Task: estimate the scalar-relativistic LDA result for a single gas-phase pair of neutral Cl atoms (lowest-energy state found, with respect to the isolated atoms) (remark: not checked against measurements).
Answer: pair interaction energy at an interatomic distance of 1.6 Å -0.712 eV, pair interaction energy at an interatomic distance of 1.8 Å -3.147 eV and pair interaction energy at an interatomic distance of 2 Å -3.598 eV

Task: estimate the scalar-relativistic LDA result for a free pair of neutral silicon and argon atoms (lowest-energy state found, with respect to the isolated atoms) (remark: not checked against measurements).
Answer: pair interaction energy at an interatomic distance of 1.6 Å 5.898 eV, pair interaction energy at an interatomic distance of 1.8 Å 2.396 eV, pair interaction energy at an interatomic distance of 2 Å 0.855 eV, pair interaction energy at an interatomic distance of 2.2 Å 0.172 eV, pair interaction energy at an interatomic distance of 2.4 Å -0.113 eV and pair interaction energy at an interatomic distance of 2.6 Å -0.208 eV

Q: What does scalar-relativistic CCSD(T) give for a free pair of neutral boron and neon atoms (lowest-energy state found, with respect to the isolated atoms) (remark: not checked against measurements; less sure, as one determinant describes the pair poorly)?
A: The pair interaction energy at an interatomic distance of 0.35 Å is 410.5 eV.

Q: What does scalar-relativistic PBE0 give for an isolated pair of neutral B and Ga atoms (lowest electronic state found, relative to the separate atoms) (remark: not checked against measurements)?
A: The pair interaction energy at an interatomic distance of 0.35 Å is 885.4 eV, the pair interaction energy at an interatomic distance of 0.4 Å is 641.6 eV, the pair interaction energy at an interatomic distance of 0.45 Å is 469.8 eV, the pair interaction energy at an interatomic distance of 0.5 Å is 344.4 eV, the pair interaction energy at an interatomic distance of 0.6 Å is 188.5 eV and the pair interaction energy at an interatomic distance of 0.7 Å is 109.5 eV.

Q: What does scalar-relativistic CCSD(T) give for a free pair of neutral chromium and iodine atoms (lowest-energy state found, with respect to the isolated atoms) (remark: not checked against measurements)?
A: The pair interaction energy at an interatomic distance of 0.45 Å is 2785.1 eV, the pair interaction energy at an interatomic distance of 0.5 Å is 2033.0 eV, the pair interaction energy at an interatomic distance of 0.6 Å is 1102.6 eV, the pair interaction energy at an interatomic distance of 0.7 Å is 646.9 eV, the pair interaction energy at an interatomic distance of 0.8 Å is 407.3 eV and the pair interaction energy at an interatomic distance of 0.9 Å is 266.4 eV.

Q: What does scalar-relativistic r²SCAN give for a free pair of neutral hydrogen and manganese atoms (lowest-energy state found, with respect to the isolated atoms) (remark: not checked against measurements)?
A: The pair interaction energy at an interatomic distance of 0.6 Å is 35.58 eV, the pair interaction energy at an interatomic distance of 0.7 Å is 20.53 eV, the pair interaction energy at an interatomic distance of 0.8 Å is 11.88 eV, the pair interaction energy at an interatomic distance of 0.9 Å is 6.577 eV, the pair interaction energy at an interatomic distance of 1 Å is 3.214 eV and the pair interaction energy at an interatomic distance of 1.1 Å is 1.070 eV.

Task: estimate the scalar-relativistic LDA result for a free pair of neutral yttrium and cesium atoms (lowest-energy state found, with respect to the isolated atoms) (remark: not checked against measurements).
Answer: pair interaction energy at an interatomic distance of 0.35 Å 8283.4 eV, pair interaction energy at an interatomic distance of 0.4 Å 5674.7 eV, pair interaction energy at an interatomic distance of 0.45 Å 4064.2 eV, pair interaction energy at an interatomic distance of 0.5 Å 3020.3 eV, pair interaction energy at an interatomic distance of 0.6 Å 1749.2 eV and pair interaction energy at an interatomic distance of 0.7 Å 1027.3 eV

Task: estimate the scalar-relativistic ωB97M-V result for a single gas-phase pair of neutral N atoms (lowest-energy state found, with respect to the isolated atoms) (remark: not checked against measurements).
Answer: pair interaction energy at an interatomic distance of 0.05 Å 10183.0 eV, pair interaction energy at an interatomic distance of 0.07 Å 6526.3 eV, pair interaction energy at an interatomic distance of 0.1 Å 3924.0 eV, pair interaction energy at an interatomic distance of 0.125 Å 2770.2 eV, pair interaction energy at an interatomic distance of 0.15 Å 2036.0 eV and pair interaction energy at an interatomic distance of 0.2 Å 1193.8 eV

Q: What does scalar-relativistic r²SCAN give for a free pair of neutral aluminum and bromine atoms (lowest-energy state found, with respect to the isolated atoms) (remark: not checked against measurements)?
A: The pair interaction energy at an interatomic distance of 0.5 Å is 938.9 eV, the pair interaction energy at an interatomic distance of 0.6 Å is 541.1 eV, the pair interaction energy at an interatomic distance of 0.7 Å is 315.0 eV, the pair interaction energy at an interatomic distance of 0.8 Å is 193.1 eV, the pair interaction energy at an interatomic distance of 0.9 Å is 124.9 eV and the pair interaction energy at an interatomic distance of 1 Å is 83.74 eV.

Q: What does scalar-relativistic r²SCAN give for a free pair of neutral selenium and thallium atoms (lowest-energy state found, with respect to the isolated atoms) (remark: not checked against measurements; lacks spin-orbit coupling, which matters here)?
A: The pair interaction energy at an interatomic distance of 1.1 Å is 146.2 eV, the pair interaction energy at an interatomic distance of 1.2 Å is 92.97 eV, the pair interaction energy at an interatomic distance of 1.3 Å is 59.52 eV, the pair interaction energy at an interatomic distance of 1.4 Å is 37.99 eV, the pair interaction energy at an interatomic distance of 1.5 Å is 23.86 eV and the pair interaction energy at an interatomic distance of 1.6 Å is 14.47 eV.

Q: What does scalar-relativistic CCSD(T) give for a free pair of neutral germanium and osmium atoms (lowest-energy state found, with respect to the isolated atoms) (remark: not checked against measurements; lacks spin-orbit coupling, which matters here)?
A: The pair interaction energy at an interatomic distance of 1 Å is 181.0 eV, the pair interaction energy at an interatomic distance of 1.1 Å is 113.3 eV, the pair interaction energy at an interatomic distance of 1.2 Å is 71.25 eV, the pair interaction energy at an interatomic distance of 1.4 Å is 27.25 eV, the pair interaction energy at an interatomic distance of 1.5 Å is 15.64 eV and the pair interaction energy at an interatomic distance of 1.6 Å is 8.125 eV.

Q: What does scalar-relativistic MP2 give for an isolated pair of neutral Y and Tl atoms (lowest electronic state found, relative to the separate atoms) (remark: not checked against measurements)?
A: The pair interaction energy at an interatomic distance of 0.45 Å is 5159.0 eV, the pair interaction energy at an interatomic distance of 0.5 Å is 3677.6 eV, the pair interaction energy at an interatomic distance of 0.6 Å is 2014.1 eV, the pair interaction energy at an interatomic distance of 0.7 Å is 1185.1 eV, the pair interaction energy at an interatomic distance of 0.8 Å is 715.6 eV and the pair interaction energy at an interatomic distance of 0.9 Å is 439.4 eV.